DFT results

compound, symmetry, functional, mean Bader charge (Zr) [e], mean Bader charge (Au) [e], mean Bader charge (Zn) [e]
rhombohedral Au1 Zn8 Zr3, #160, r²SCAN, 1.24, -0.90, -0.35